{"formula": "ordered cubic perovskite NbInPb2O6", "xc": "PBEsol", "ΔEf [eV per atom]": -1.84}
{"formula": "BaHfAs2O8", "sg": "C2/m", "xc": "LDA", "remark": "doubtful: it includes the strain energy of another functional's geometry", "ΔEf [eV per atom]": -2.46}